NbCr2Pd9 (space group P4/mmm) | r2SCAN | lattice parameter a: 3.912 Å | c-axis lattice parameter: 11.73 Å